Simulation summary

formula & space group & case & theory & remark & result \\
\hline
RuAl & Pm-3m & free-standing 1.17 nm diameter [100] nanowire, 24 atoms per repeat, as Al12Ru12, 300 K, current along the wire & PBEsol + non-self-consistent spin-orbit coupling on rescaled r2SCAN geometries & not checked against measurements; functionals differ widely on its moments & ballistic Landauer conductance at μ − EF = -0.2 eV 15.1 G₀; ballistic Landauer conductance at μ − EF = -0.1 eV 14.3 G₀; ballistic Landauer conductance at μ − EF = +0.1 eV 13.1 G₀; ballistic Landauer conductance at μ − EF = +0.2 eV 10.5 G₀ \\
Ir & Fm-3m, #225 & free-standing [111] NW (diameter 1.22 nm), 55-atom repeat unit, axial transport at 300 K & DFT (r2SCAN) & not checked against measurements & G_ball 9.87 G₀; ballistic conductance per unit cross-sectional area 0.649 ×10¹⁵ S/m²; specific ballistic conductance (G/A) divided by its bulk value 0.344; CRTA conductivity divided by the bulk value at identical τ 0.0952 \\
Co1 Si2 & Fm-3m, #225 & free-standing [100] NW (diameter 0.6 nm), 12 atoms per unit cell, composition Co4Si8, T = 300 K, transport along the wire axis & RPBE on rescaled r2SCAN geometries & not checked against measurements; partly reconstructed from the ideal cut & G_ball 1.15 G₀; ballistic conductance per unit cross-sectional area 0.307 ×10¹⁵ S/m²; specific ballistic conductance (G/A) divided by its bulk value 0.390; CRTA conductivity divided by the bulk value at identical τ 0.110; G↑/(G↑ + G↓) in the ballistic limit (↑ = majority spin) 44 % \\
Al2 Cu1 & I4/mcm, #140 & free-standing [001] NW (diameter 1.72 nm), 78 atoms per unit cell, composition Al52Cu26, T = 300 K, transport along the wire axis & DFT (r2SCAN) & not checked against measurements; the k-mesh may miscount a channel & ballistic Landauer conductance at μ − EF = -0.2 eV 14.4 G₀; ballistic Landauer conductance at μ − EF = -0.1 eV 13.4 G₀; ballistic Landauer conductance at μ − EF = +0.1 eV 12.7 G₀; ballistic Landauer conductance at μ − EF = +0.2 eV 10.7 G₀ \\